Simulation summary

ordered Mg0.75Hg0.25S0.5Se0.25Te0.25 in Cm, monoclinic | MACE-MPA-0 (machine-learned potential) | formation energy -0.9 eV atom⁻¹